Computed values

Calculations on dissolved Na in Ta2N [P-31m] (rich limits set by the pure elements or spontaneous vacancies, ignoring other compounds) with DFT-r2SCAN (remark: this method missed its lab check) yield an equilibrium activation energy for diffusion by the Ta vacancy mechanism, relative to its most stable site (Ta-rich limit) of 6.34 eV and a Q (V_Ta mechanism, equilibrium, N-rich, from the most stable site) of 4.79 eV.

With DFT-r2SCAN, we obtain for lithium impurity atoms dissolved in hexagonal TaN (tantalum(III) nitride) [P-6m2, hexagonal] (Δμi ≤ 0 and vacancy E_f ≥ 0 as the only bounds on the rich limits, no limits from other compounds) (remark: this method missed its lab check; a structure wasn't relaxed in its final electronic state; this route is in doubt) an equilibrium activation energy for diffusion by the Ta vacancy mechanism, relative to its most stable site (Ta-rich limit) of 5.66 eV and a Q (V_Ta mechanism, equilibrium, N-rich, from the most stable site) of 3.01 eV.